DFT results

Ba4Hf3Te10 (I4/mmm)
functional: PET-MAD-S 1.6 (machine-learned potential)
lowest optical phonon at the zone centre (negative if imaginary): -28.70 cm⁻¹

monoclinic CrTi2NbN4 (C2/m)
functional: PBEsol
lattice constant a: 9.894 Å
lattice constant b: 2.998 Å
lattice constant c: 5.133 Å
density: 6.568 g/cm³
mean distance to the nearest neighbour: 2.046 Å
β of the conventional cell: 99.84 °